DFT results

We ran sX-LDA on CsKPRb (space group P63mc) (remark: doubtful: the gap is so narrow that the bands may be crossed or inverted) and found that its calculated lowest direct bandgap is 0.283 eV.
We ran MACE-MPA-0 (machine-learned potential) on Co13Rh3 (space group Cmm2) (remark: without LO-TO splitting) and found that its highest Γ-point phonon frequency is 273 cm-1.
We ran GGA-PBEsol on GaO3Sc (space group C2/c) and found that its E_form is -2.80 eV per atom.
We ran rVV10 on XeF2 (space group I4/mmm) (-0.75% uniaxial strain along [001]) and found that its calculated lowest direct bandgap is 2.387 eV.
When MgSc2ZrO (space group P4/mmm) is calculated with mBEEF, the calculated electronic band gap is 0.00 eV.
When Al3GaIn6P10 (space group Pm) is calculated with GGA-PBEsol, the calculated electronic band gap is 1.02 eV.
We ran vdW-DF-C09 on Ba2LaTaO6 (space group R-3) and found that its E_form is -3.42 eV per atom.
When BAl6As6Sb (space group R3m) is calculated with MACE-MPA-0 (machine-learned potential), the second-order elastic constant C44 is 26.30 GPa, the Poisson's ratio (Hill) is 0.328, the estimated Vickers hardness (empirical correlation) is 4.535 GPa, the polycrystalline longitudinal elastic wave velocity vl is 5.521 km/s, the transverse sound velocity vt of the polycrystalline aggregate is 2.795 km/s and the Debye temperature from elastic wave velocities is 328.2 K.
We ran GLLB-SC on F6HfInNa (space group P312) (+3% equibiaxial strain in (10-10), other strain components zero) (remark: doubtful) and found that its reciprocal of the direction-averaged inverse hole effective mass is 3.049 mₑ.
We ran GGA-PBEsol on AlInPd2Ta2 (space group P-4m2) and found that its E_form is -0.16 eV per atom.
We ran r²SCAN on LiPt2Ta (space group P4/mmm) and found that its volume is 14.6 Å^3/atom.
We ran GAM on BrH4InNa2O4 (space group P4/nmm) (remark: doubtful) and found that its reciprocal of the direction-averaged inverse hole effective mass is 1.802 mₑ.